Task: estimate the RPBE result for Pb2FeNbO6 (space group Pmm2, No. 25) (spins ferromagnetic).
Answer: net spin moment 0.44 Bohr magnetons per atom

Task: estimate the AM05 result for Mn5Ge3 (space group P63/mcm, No. 193).
Answer: net spin moment 1.66 Bohr magnetons per atom
In experiments on Mn5Ge3 (P63/mcm), the saturation moment per atom is 1.56 μB (hexagonal Mn5Si3 (D8_8) type, earlier measurement).